Calculations on the reaction C=C + HF → C(F)-CH of one molecule with one C=C bond in hydrogenated amorphous carbon (a-C:H) with 36% H (modelled as C96H54) (at one 1.32 Å bond picked as typical, with the attacked C bonded to 3 C, and the double bond's other C to 3 C at angles of 116° and 126° to the bond, before the molecule comes) with r2SCAN+rVV10 (remark: the glass is a bond-switching model) yield a Bader effective charge of the C being attacked of 0.12 e and a Bader charge of the double bond's other C of -0.22 e.